First-principles data

According to PBEsol, a Se-for-S substitution (next to 4 Ba and 2 La) in Ba₅La₃S₈ (barium lanthanum sulfide) (R3̄m, No. 166) (1 in 16) has a near-Fermi-level density of states (DOS, window half-width ≈ 0.4 eV) of 0.340 states/eV per atom.
According to r²SCAN+rVV10, the (11-20) surface of PdNi2InSb (P3m1) (8.4 Å film) has a computed bandgap of 0.00 eV.
At the PBEsol level, MgZn7SeTe7 (Pmm2) shows an atomic volume of 27.8 Å^3/atom.
According to PBEsol, a (010) slab of PtNi₃ intermetallic (C2/m, No. 12) (7.8 Å film) has a vacuum work function of 4.84 eV.
According to PBEsol, Al substituting for Ge in TiGeN2O (Cc) (1 in 6) has a ΔE_sub of -0.82 eV.
At the PET-OMAD-S (machine-learned potential) level, Mg3TiRh4 (R-3m) (remark: without LO-TO splitting) shows a highest Γ-point phonon frequency of 326 cm-1.
According to HSE06, As₂CuIn₃Se₂ (P4̄m2, No. 115) has a computed largest energy gap near the Fermi level of 0.432 eV and a computed gap between the highest occupied and lowest unoccupied levels of 0.432 eV.
At the r²SCAN+D3(BJ) level, Ga₅InS₂Se₃Te (Cm, No. 8) shows an average nearest-neighbor distance around Se (CN = 3) of 2.501 Å and an average nearest-neighbor distance around S (CN = 3) of 2.361 Å.